Computed values

[DD-PBE0 on r2SCAN geometries] an extra Ru atom in amorphous Sc2O3, charge 0, mean over cells' lowest sites (remark: not checked against measurements; a learned potential made the glass): solution energy relative to an isolated Ru atom = -2.16 eV
[r²SCAN] ZrB2 in P6/mmm, interstitial Ag (remark: not checked against measurements; may not be converged with the cell's size; it pushes an atom of B off its site): dissolution energy of Ag, referenced to bulk Ag = 9.64 eV
[r²SCAN] tetragonal Al3Ru2 in I4/mmm, tetragonal, cobalt on the aluminum site (Co(Al)), lowest-energy inequivalent site (remark: not checked against measurements): defect formation energy of dissolved Co, chemical potentials fixed by bulk Co and bulk Al = 1.76 eV
[PBEsol on r2SCAN geometries] trigonal NV2 in P-31m, trigonal, lithium at an interstitial site (Li(i)) (remark: not checked against measurements): dissolution energy of Li, referenced to bulk Li = 3.77 eV
[RPBE on r2SCAN geometries] cubic NZr in Fm-3m, cubic, cadmium on the nitrogen site (Cd(N)) (remark: not checked against measurements): solution energy of Cd relative to bulk Cd and N2 = 8.91 eV
[PBEsol on r2SCAN geometries] MoP in P-6m2, interstitial Ga (remark: not checked against measurements): dissolution energy of Ga, referenced to bulk Ga = 5.49 eV
[PBEsol on r2SCAN geometries] tetragonal N5Ta4 in I4/m, tetragonal, potassium at an interstitial site (K(i)) (remark: not checked against measurements): dissolution energy of K, referenced to bulk K = 4.01 eV
[r2SCAN+rVV10 on r2SCAN geometries] an extra V atom in amorphous Si3N4, charge +1, Fermi level at mid-gap, mean over cells' lowest sites (remark: not checked against measurements; a learned potential made the glass; the guest binds to a flaw of the glass in some cells): dissolution energy relative to bulk V = 0.61 eV, solution energy relative to an isolated V atom = -4.31 eV
[r²SCAN] IrO2 in P42/mnm, Fe on Ir's site, rich limits set by the pure elements or spontaneous vacancies, ignoring other compounds (remark: not checked against measurements): heat of solution of bulk iron at the Ir-rich limit = -1.57 eV, heat of solution of bulk iron at the O-rich limit = -4.42 eV
[r2SCAN on r2SCAN+rVV10 geometries] amorphous GeSe, one Ar atom, at one cell's lowest site, centred 3.36 Å from the nearest atom of the undisturbed glass, closest contact Ar to Se 3.46 Å (remark: not checked against measurements; a learned potential made the glass): incorporation energy E_inc (free-gas reference, negative means bound) = 0.02 eV
[r²SCAN] orthorhombic MoN in Pnma, orthorhombic, germanium on the molybdenum site (Ge(Mo)) (remark: not checked against measurements; the perfect host can distort, which makes this less sure): defect formation energy of dissolved Ge, chemical potentials fixed by bulk Ge and bulk Mo = 3.70 eV
[optB86b-vdW on r2SCAN geometries] MoC in P-6m2, Li on Mo's site, rich limits set by the pure elements or spontaneous vacancies, ignoring other compounds (remark: not checked against measurements): heat of solution of bulk lithium at the Mo-rich limit = 3.78 eV, heat of solution of bulk lithium at the C-rich limit = 3.33 eV